TaCo6Ge6 (space group P6/mmm), (10-11) surface plane, 3.7 Å thick film / HSE06 / workfunction 4.78 eV
Ti6RhCu (space group I4/mmm), (100) surface plane, 10.6 Å thick film / r2SCAN / workfunction 4.06 eV
RhBi2 (space group P21/c), (010) surface plane, 10.2 Å thick film / HSE06 / workfunction 4.33 eV
RhCu2Al3 (space group P-3m1), (11-20) surface plane, 6.3 Å thick film / SOGGA / workfunction 4.76 eV
TiNiAl2 (space group P3m1), (11-20) surface, 7.0 Å film / r2SCAN / workfunction 3.67 eV
inverse Heusler Fe2CoSi (space group F-43m), (110) surface, 7.8 Å film / HSE06 / workfunction 4.72 eV
YFe4As2 (space group P42/mnm), (100) surface plane, 3.6 Å thick film / PBEsol / workfunction 4.43 eV
WPd5Cu4 (space group P4/mmm), (110) surface, 5.9 Å film / PBEsol / workfunction 5.02 eV
oP10-CrB4, (001) surface plane, 7.1 Å thick film / BEEF-vdW / workfunction 4.96 eV
SrPd5Bi2 (space group Immm), (001) surface plane, 17.2 Å thick film / r²SCAN+SOC / workfunction 4.20 eV
Ta2Co3Cu3 (space group Cm), (010) surface, 7.2 Å film / r2SCAN (remark: doubtful) / workfunction 4.53 eV
La2SbO2 (space group I4/mmm), (101) surface, 7.7 Å film / PBEsol (remark: doubtful: the cells may differ in a second way, such as a distortion that only some of them made, so their differences needn't come from the stated change) / workfunction 1.88 eV
Cr2PdTe6, neutral missing tellurium atom (V_Te) in a sheet, 36-atom host supercell / r2SCAN / workfunction 5.27 eV
SrMg2Ag4, (100) surface slab, film thickness ~11 Å, plane indexed on the ordered lattice, Au replacing the outermost Ag atoms / LDA / workfunction 4.06 eV
CoSb2-type IrN2, (010) surface plane, 9.8 Å thick film / PBEsol / workfunction 4.94 eV
LaNiCuSi2, (100) surface slab, film thickness ~8 Å, plane indexed on the ordered lattice, Zn replacing the outermost Cu atoms / HSE06 / workfunction 4.02 eV